## CuAuRb2Te2 (P-6m2)
GGA-PBEsol results
remark: without LO-TO splitting
highest phonon wavenumber at q = 0 (without LO–TO splitting): 143 cm-1

## La2Pd2PBiO2 (P4mm), under 2.5 GPa
r²SCAN results
calculated energy gap: 0.00 eV

## SnHfO4 (I-4m2)
mBEEF results
calculated minimum direct band gap: 4.219 eV

## SnHf2 (I4/mmm)
HSE results
remark: without LO-TO splitting
highest phonon wavenumber at q = 0 (without LO–TO splitting): 164 cm-1

## InCdCo4Ge4 (C2/m)
PET-OMat-S (machine-learned potential) results
Voigt–Reuss–Hill shear modulus: 31.93 GPa
aggregate Young's modulus Y (VRH): 87.64 GPa
maximum phonon frequency at Γ (simulation cell): 305.7 cm-1
ν_H: 0.373
longitudinal sound velocity v_l (polycrystalline): 4.412 km/s
transverse wave speed c_T in a polycrystalline solid: 1.988 km/s

## MgNaAsO4 (I-4)
r2SCAN+rVV10 results
calculated minimum direct band gap: 4.693 eV

## GaZnTiMg (Pmmm)
GGA-PBEsol results
mean density of states in a window of roughly ±0.2 eV centred on E_F: 0.455 states/eV per atom
mean Fermi velocity ⟨v_F⟩: 4.330 10⁵ m/s
Voigt–Reuss–Hill shear modulus: 61.96 GPa
aggregate Young's modulus Y (VRH): 152.3 GPa
ν_H: 0.229
longitudinal sound velocity v_l (polycrystalline): 5.677 km/s

## Zr4Te3Se (I4mm)
vdW-DF3-opt1 results
formation energy: -1.01 eV/atom

## AuPtRuV (Pmmm)
r²SCAN results
remark: doubtful
cell volume per atom: 14.9 Å³/atom

## CuMoNbZr (F-43m), same cell size and shape as ZrNbMoIr
TM results
mean density of states in a window of roughly ±0.2 eV centred on E_F: 0.902 states/eV per atom
mean Fermi velocity ⟨v_F⟩: 3.694 10⁵ m/s

## AgCu (Fd-3m), same cell size and shape as PdAg
r²SCAN results
remark: doubtful
mean density of states in a window of roughly ±0.2 eV centred on E_F: 0.311 states/eV per atom

## AuSrGe3 (I4mm)
rSCAN results
mean density of states in a window of roughly ±0.2 eV centred on E_F: 0.228 states/eV per atom